First-principles data

r²SCAN+rVV10 predicts that the reaction H2S(g) → SH* + H* (dissociative adsorption) at the two atoms of one dimer (bare Ge and bare Ge) on 2×1 reconstruction of the clean Ge(001) surface (2.56 nm² cell) has a S-Ge distance at the transition state (a bond that the reaction forms) of 2.42 Å, a H-Ge distance at the transition state (a bond that the reaction forms) of 1.89 Å, a S-H distance at the transition state (a bond that the reaction breaks) of 1.64 Å and a lower bound on the transition state's imaginary frequency of 786 cm-1.